DFT results

gaseous Sn(SMe)4⁻, doublet, anion of: tetrakis(methanethiolato)tin; ωB97X-D3(BJ); zero-point energy 4.242 eV
LaNiSi (No. 109), r2SCAN-relaxed structure; PBEsol + Boltzmann transport with a constant relaxation time (remark: the same calculation in r2SCAN missed its lab check on Hall coefficients for a constant mean free path; a component's sign depends on the scattering that is assumed); ordinary weak-field Hall coefficient at 295 K (negative if electron-like) (field along a) 4.72 ×10⁻¹⁰ m³/C; ordinary weak-field Hall coefficient at 295 K (negative if electron-like) (field along c) -0.058 ×10⁻¹⁰ m³/C; ordinary weak-field Hall coefficient at 295 K (negative if electron-like) (averaged over directions) 3.13 ×10⁻¹⁰ m³/C